- L10 silver antimony telluride: Meep, on r2SCAN+rVV10 wire-grid polarisation extinction ratio for 248 nm light 15.4 dB, wire-grid polarizer transmittance at 248 nm 40 %
- BaLa2MnS5 in I4/mcm, #140: Meep, on r2SCAN with the gap of HSE06 wire-grid polarisation extinction ratio for 248 nm light 35.1 dB, wire-grid polarizer transmittance at 248 nm 43 %
- ordered GeTe0.5Se0.5 in Pm, #6: Meep, on r2SCAN+rVV10 wire-grid polarisation extinction ratio for 248 nm light 21.9 dB, wire-grid polarizer transmittance at 248 nm 48 %
- Li6Pd12U in R-3, #148: Meep, on r2SCAN wire-grid polarisation extinction ratio for 248 nm light 20.2 dB, wire-grid polarizer transmittance at 248 nm 46 %
- TiNb2C3 in C2/m: Meep, on r2SCAN+rVV10 wire-grid polarisation extinction ratio for 248 nm light 34.8 dB, wire-grid polarizer transmittance at 248 nm 44 %
- Cu2PtSc3 in P-3m1, #164: Meep, on r2SCAN wire-grid polarisation extinction ratio for 248 nm light 35.4 dB, wire-grid polarizer transmittance at 248 nm 44 %
- nickel orthotitanate in Fd-3m, #227: Meep, on r2SCAN with the gap of HSE06 wire-grid polarisation extinction ratio for 248 nm light 4.4 dB, wire-grid polarizer transmittance at 248 nm 86 %
- BaO4Ru in P2_1/c, #14: Meep, on r2SCAN with the gap of HSE06 wire-grid polarisation extinction ratio for 248 nm light 19.0 dB, wire-grid polarizer transmittance at 248 nm 54 %
- V in Im-3m: Meep, on r2SCAN wire-grid polarisation extinction ratio for 248 nm light 27.5 dB, wire-grid polarizer transmittance at 248 nm 68 %
- Ni2GaO4 in Fd-3m: Meep, on r2SCAN wire-grid polarisation extinction ratio for 248 nm light 15.9 dB, wire-grid polarizer transmittance at 248 nm 59 %
- Ag2Cu3 in P4/nmm, #129: Meep, on r2SCAN wire-grid polarisation extinction ratio for 248 nm light 16.7 dB, wire-grid polarizer transmittance at 248 nm 41 %
- CsSn6Te8 in Immm, #71: Meep, on r2SCAN+rVV10 wire-grid polarisation extinction ratio for 248 nm light 15.6 dB, wire-grid polarizer transmittance at 248 nm 40 %